Simulation summary

crystal  symmetry  system  experiment  theory  remark  result
orthorhombic zirconium disulfide  Pca2₁, #29  -  ZrS2 (P-3m1): formation enthalpy = -138 kcal/mol, or -1.99 eV/atom (298 K)  SCAN  doubtful: it includes the strain energy of another functional's geometry  formation energy -1.77 eV/atom
Ga4Al2P3As3  P-4m2  -  -  DFT (r2SCAN)  -  hole mass (harmonic mean over directions) 0.223 m_e
monoclinic Ag₂ZnGeS₄  Pc, #7  -  -  DFT (r2SCAN)  -  volume 21.5 Å³/atom
tetragonal SrNb₂Ir₂  I4/mmm, #139  -  -  r2SCAN+SOC  -  formation energy -0.50 eV/atom
orthorhombic sulfur trioxide  Pnma, #62  -  -  HSE12s+SOC  doubtful: it relaxed to a cell whose proportions differ from the given one's by over 8%  theoretical band gap 2.96 eV
tetragonal LaAuSb₂  P4/nmm, #129  -  -  DFT (r2SCAN)  doubtful  density of states within about 0.2 eV of the Fermi level 0.246 states/eV per atom
rhombohedral CaPdAuZn  R3m, #160  same cell size and shape as CaPdCuZn  -  DFT (PBEsol)  -  resistivity from phonons at 300 K (in the basal plane) 9.843 μΩ cm; resistivity from phonons at 300 K (along c) 24.50 μΩ cm; electron-phonon coupling constant λ 0.368; electrons' mean free path at 300 K 10.41 nm
trigonal BaRhPO₆  P312, #149  -  -  DFT (r2SCAN)  -  volume 13.4 Å³/atom
orthorhombic NbRuIrCo  Pmmm, #47  -  -  DFT (r2SCAN)  -  density of states within about 0.2 eV of the Fermi level 0.761 states/eV per atom; mean Fermi velocity 4.302 10⁵ m/s; Drude plasma energy (mean over directions) 5.743 eV; resistivity times mean free path, ρλ (mean over directions) 7.679 10⁻¹⁶ Ω m²
tetragonal ordered Sn₀.₅Si₀.₅S₂  I4̄, #82  -  -  PET-OMAD-S (machine-learned potential)  -  elastic constant C44 19.77 GPa; Poisson's ratio (Hill average) 0.237; longitudinal speed of sound in a polycrystal 3.357 km/s; transverse speed of sound in a polycrystal 1.971 km/s; elastic Debye temperature 223.1 K
orthorhombic Ba₂Y₂Ag₂S₄TeSe  Amm2, #38  -  -  DFT (PBEsol)  -  highest zone-centre vibration of the computed cell 269.5 cm⁻¹
Sr2K2NiO2Se2  I4/mmm  -  -  HISS  -  volume 21.1 Å³/atom